Calculated properties

r2SCAN run on CrAl4 (I4/m) finished: absorption of a small sphere in water (400 to 700 nm) = 9.3 μm²/μm³, absorption of a small sphere in water (700 to 1350 nm) = 2.9 μm²/μm³
r2SCAN run on Sr2Ir3ZnSi4 (P-4m2) finished: absorption of a small sphere in water (400 to 700 nm) = 25 μm²/μm³, absorption of a small sphere in water (700 to 1350 nm) = 4.5 μm²/μm³
r2SCAN run on SrMg2Ir (Cmcm) finished: absorption of a small sphere in water (400 to 700 nm) = 20 μm²/μm³, absorption of a small sphere in water (700 to 1350 nm) = 7.5 μm²/μm³
r2SCAN run on TiTaPd (P4/nmm) finished: absorption of a small sphere in water (400 to 700 nm) = 12 μm²/μm³, absorption of a small sphere in water (700 to 1350 nm) = 4.5 μm²/μm³
r2SCAN run on tetragonal TiAu₄Zn₅ (P4/mmm) finished: absorption of a small sphere in water (400 to 700 nm) = 16 μm²/μm³, absorption of a small sphere in water (700 to 1350 nm) = 3.5 μm²/μm³
r2SCAN run on tetragonal YPd₄Sn₆ (I4̄2m) finished: absorption of a small sphere in water (400 to 700 nm) = 15 μm²/μm³, absorption of a small sphere in water (700 to 1350 nm) = 5.7 μm²/μm³
r2SCAN run on Sc3Au4Sn4 (Immm) finished: absorption of a small sphere in water (400 to 700 nm) = 12 μm²/μm³, absorption of a small sphere in water (700 to 1350 nm) = 4.0 μm²/μm³
r2SCAN run on cubic ScMgCuAu (F4̄3m) finished: absorption of a small sphere in water (400 to 700 nm) = 31 μm²/μm³, absorption of a small sphere in water (700 to 1350 nm) = 3.7 μm²/μm³
r2SCAN+rVV10 run on monoclinic NbS₃ (niobium trisulfide) (P2₁/m) finished: absorption of a small sphere in water (400 to 700 nm) = 14 μm²/μm³, absorption of a small sphere in water (700 to 1350 nm) = 4.2 μm²/μm³
r2SCAN run on tetragonal Y₄RhIn₃ (P4/mmm) finished: absorption of a small sphere in water (400 to 700 nm) = 17 μm²/μm³, absorption of a small sphere in water (700 to 1350 nm) = 6.4 μm²/μm³
r2SCAN run on monoclinic NiAsP (P2₁/c) finished: absorption of a small sphere in water (400 to 700 nm) = 8.3 μm²/μm³, absorption of a small sphere in water (700 to 1350 nm) = 2.6 μm²/μm³
r2SCAN+rVV10 run on monoclinic BiInS₂ (C2/c) finished: absorption of a small sphere in water (400 to 700 nm) = 21 μm²/μm³, absorption of a small sphere in water (700 to 1350 nm) = 12 μm²/μm³
r2SCAN run on Ta3GeB (Cmcm) finished: absorption of a small sphere in water (400 to 700 nm) = 13 μm²/μm³, absorption of a small sphere in water (700 to 1350 nm) = 4.3 μm²/μm³
r2SCAN run on Fe6Ge2N (P4/mmm) finished: absorption of a small sphere in water (400 to 700 nm) = 14 μm²/μm³, absorption of a small sphere in water (700 to 1350 nm) = 4.1 μm²/μm³
r2SCAN run on BaZnAl (P-6m2) finished: absorption of a small sphere in water (400 to 700 nm) = 28 μm²/μm³, absorption of a small sphere in water (700 to 1350 nm) = 5.7 μm²/μm³
r2SCAN run on rhombohedral LaCo₂Ru (R3̄m) finished: absorption of a small sphere in water (400 to 700 nm) = 10 μm²/μm³, absorption of a small sphere in water (700 to 1350 nm) = 3.5 μm²/μm³
r2SCAN run on tetragonal Ba₂Au₄ZnIn₃ (P4̄m2) finished: absorption of a small sphere in water (400 to 700 nm) = 24 μm²/μm³, absorption of a small sphere in water (700 to 1350 nm) = 4.8 μm²/μm³
r2SCAN run on orthorhombic Pt₃InO₆ (Cmmm) finished: absorption of a small sphere in water (400 to 700 nm) = 10 μm²/μm³, absorption of a small sphere in water (700 to 1350 nm) = 3.2 μm²/μm³
r2SCAN run on Y5In2Ga (Pbam) finished: absorption of a small sphere in water (400 to 700 nm) = 20 μm²/μm³, absorption of a small sphere in water (700 to 1350 nm) = 5.1 μm²/μm³
r2SCAN run on cubic Ni₂FeS₄ (Fd3̄m) finished: absorption of a small sphere in water (400 to 700 nm) = 18 μm²/μm³, absorption of a small sphere in water (700 to 1350 nm) = 4.3 μm²/μm³
r2SCAN+rVV10 run on Sc5AsTe5 (C2/m) finished: absorption of a small sphere in water (400 to 700 nm) = 11 μm²/μm³, absorption of a small sphere in water (700 to 1350 nm) = 7.8 μm²/μm³
r2SCAN run on tetragonal Ni₄AuGa₃ (P4/mmm) finished: absorption of a small sphere in water (400 to 700 nm) = 23 μm²/μm³, absorption of a small sphere in water (700 to 1350 nm) = 6.2 μm²/μm³
r2SCAN run on orthorhombic YSc₅Mg₆ (Immm) finished: absorption of a small sphere in water (400 to 700 nm) = 24 μm²/μm³, absorption of a small sphere in water (700 to 1350 nm) = 6.7 μm²/μm³
r2SCAN run on tetragonal SrNiAuGa₂ (P4/nmm) finished: absorption of a small sphere in water (400 to 700 nm) = 24 μm²/μm³, absorption of a small sphere in water (700 to 1350 nm) = 4.6 μm²/μm³